Simulation summary

[r2SCAN+rVV10] YIn5O9 (#8) (remark: doubtful: it includes the strain energy of another functional's geometry): mixing enthalpy with respect to C2/m Y2O3 and C2/m In2O3 = 0.816 meV atom⁻¹
[r²SCAN] Y4In2O9 (#8) (remark: doubtful: the cell and its end members may not have kept one structure): mixing enthalpy with respect to C2/m Y2O3 and C2/m In2O3 = 34.70 meV atom⁻¹